DFT results

When oxygen-deficient ferroelectric o-phase Hf0.5Zr0.5O2 (Pca2_1), uncompensated, O-site vacancy fraction 1.56% ((001)-oriented film at +2% epitaxial strain, biaxial, one Hf16Zr16O63 special quasirandom structure, uniform switching through the Pbcm phase, oxygen ions passing through the cation planes) is calculated with HSE06 on r2SCAN+rVV10 geometries, the theoretical energy band gap (at the transition state) is 2.56 eV.